DFT results

## α-Al2O3 (No. 167), complex formed by carbon substituting for aluminum and carbon substituting for oxygen
HSE06 results
remark: a level of C_Al–C_O may be missing
total magnetization for charge state q = +3: 0 μB
total magnetization for charge state q = 0: 1 μB
total magnetization for charge state q = -1: 0 μB
total magnetization for charge state q = -3: 0 μB

## 4H-SiC (P63mc), B on Si's site next to interstitial F
HSE06 results
remark: B_Si–F_i can rearrange into a lower defect
total magnetization for charge state q = 0: 0 μB
total magnetization for charge state q = -2: 0 μB

## monoclinic ZrO2, complex formed by hafnium substituting for zirconium and scandium substituting for zirconium
HSE06 results
total magnetization for charge state q = +2: 3 μB
total magnetization for charge state q = 0: 1 μB
total magnetization for charge state q = -1: 0 μB

## wurtzite AlN (No. 186), complex formed by gallium substituting for aluminum and silicon substituting for aluminum
HSE06 results
total magnetization for charge state q = +1: 0 μB
total magnetization for charge state q = -1: 0 μB

## diamond cubic Si, complex formed by indium on a lattice site and sulfur on a lattice site
HSE06 results
total magnetization for charge state q = +1: 0 μB
total magnetization for charge state q = 0: 1 μB

## ordered Hf0.5Zr0.5O2 (No. 7), complex formed by aluminum substituting for zirconium and tantalum substituting for hafnium, ordered alloy structure
HSE06 results
remark: some electrons of Al_Zr–Ta_Hf(-5) may be the host's own; Al_Zr–Ta_Hf(-5) may not be converged
total magnetization for charge state q = -5: 1 μB

## monoclinic HfO2 (No. 14), complex formed by lanthanum substituting for hafnium and a fluorine interstitial
HSE06 results
remark: the host may rearrange around La_Hf–F_i(+1); a lower state of La_Hf–F_i(+1) may be missing
total magnetization for charge state q = +1: 1 μB

## wurtzite GaN, complex formed by arsenic substituting for nitrogen and scandium substituting for gallium
HSE06 results
total magnetization for charge state q = +2: 2 μB
total magnetization for charge state q = +1: 1 μB
total magnetization for charge state q = 0: 0 μB